Simulation summary

nickel, diffusion of Ni-site In via Ni vacancies, path: the lowest for long-range travel
functional: RPBE
migration barrier: 1.18 eV